{"formula": "Pt2Sn2VS10", "sg": "P-3m1", "xc": "r2SCAN+D3(BJ)", "magnetic moment [Bohr magnetons per atom]": 0.1}
{"formula": "Ba2SrRhSe6", "sg": "Fm-3m", "xc": "DFT (PBEsol)", "magnetic moment [Bohr magnetons per atom]": 0.1}
{"formula": "Co4N", "sg": "Pm-3m", "case": "at 4 GPa", "xc": "DFT-LDA", "magnetic moment [Bohr magnetons per atom]": 1.2}
{"formula": "Ni7Mo", "sg": "Fm-3m", "xc": "HSE06 hybrid DFT", "remark": "doubtful: the run may have ended in a false, metastable or unconverged electronic or spin state", "magnetic moment [Bohr magnetons per atom]": 0.3}
{"formula": "La2Rh4FeBi3", "sg": "P-4m2", "xc": "r2SCAN+SOC", "remark": "not the ground state", "magnetic moment [Bohr magnetons per atom]": 0.3}
{"formula": "Ni2Pt5Co2Pd", "sg": "P2/m", "case": "+1% uniaxial strain along [100]", "xc": "vdW-DF2", "magnetic moment [Bohr magnetons per atom]": 0.7}
{"formula": "Ni4MnGe6", "sg": "I-42m", "xc": "HSE06 hybrid DFT", "magnetic moment [Bohr magnetons per atom]": 0.4}
{"formula": "CoPd2K2S4", "sg": "Fmmm", "case": "spins ferromagnetic", "xc": "DFT (PBEsol)", "magnetic moment [Bohr magnetons per atom]": 0.1}